DFT results

Compound  Case  Functional  Remark  Forward barrier E_a,fwd, referenced to the adsorbed reactant [eV]  E_TS(covered) − E_TS(clean), both relative to the gas phase [eV]
(CH₃)₂NNH₂(ads) → N(CH₃)₂(ads) + NH₂(ads) on Cl-covered Rh(111), initial Cl coverage 6.0 atoms nm⁻²  supercell area of 1.01 nm²  r2SCAN+rVV10//rev-vdW-DF2  the same calculation in rev-vdW-DF2 missed its lab check on clean surfaces' barriers; the layer rearranges into a higher form than its reference, and a lower one may exist; the slab's lower magnetic state isn't used  0.92  0.63